DFT results

| Crystal | Symmetry | Case | Theory | Remark | N(E) within ~0.4 eV of E$_F$ [states/eV per atom] | Spin polarisation in the vicinity of the Fermi level [%] | Total spin moment m$_s$ of the cell [Bohr magnetons] | max. atomic spin moment m$_s$ [Bohr magnetons] |
|---|---|---|---|---|---|---|---|---|
| chromium palladium phosphide (CrPd$_5$P) | No. 123 | selenium on the phosphorus site (SeP), 1 out of 4 | HSE06 | doubtful: the cells may be in different spin or electronic states, so their differences needn't come from the stated change | 0.264 | 30.61 | 15.04 | 3.622 |